Calculated properties

| Compound | Symmetry | Theory | Lowest optical-branch frequency at the BZ center (negative for an imaginary mode) [cm^-1] |
|---|---|---|---|
| K₂NaGaAs₂ | Ibam, orthorhombic | r2SCAN+D3(BJ) | 80.32 |